Q: What does HSE06 give for the Zn_Al–Zn_Al center in sapphire (aluminium oxide) (charge -1, spin 1/2, about C1 symmetry, nucleus: O with 3 Al at 1.82 to 1.93 Å and 1 Zn at 1.92 Å, 3.91 Å from the atom with the most spin) (remark: HSE06, which gave the structure, may spread the hole too far)?
A: The spin-up minus spin-down p occupation in the atom's PAW sphere is 0.039 electrons.

Task: estimate the HSE06 result for the Si_Hf–V_O center in ferroelectric orthorhombic hafnium dioxide (charge +1, spin 1/2, on the O site with 4 Hf at a mean 2.18 Å, about C1 symmetry, nucleus: O with 3 Hf at 2.04 to 2.14 Å, 5.08 Å from the atom with the most spin) (remark: the electron may be partly the host's own).
Answer: spin-up minus spin-down p occupation in the atom's PAW sphere 0.007 electrons

Q: What does HSE06 give for Co_Zr in monoclinic zirconium oxide (charge +1, spin 2, about C1 symmetry, nucleus: O with 1 Co at 2.02 Å and 3 Zr at 2.17 to 2.51 Å, 2.02 Å from the atom with the most spin) (remark: a lower, rearranged state exists; the ground state is unsure)?
A: The spin-up minus spin-down p occupation in the atom's PAW sphere is -0.014 electrons.

Task: estimate the HSE06 result for the Be_Ga–F_O center in β-gallia (charge +1, spin 1/2, on the Ga site with 4 O at a mean 1.84 Å and the O site with 3 Ga at a mean 1.91 Å, about C1 symmetry, nucleus: O with 3 Ga at 1.87 to 1.99 Å, 2.43 Å from the atom with the most spin).
Answer: spin-up minus spin-down p occupation in the atom's PAW sphere 0.181 electrons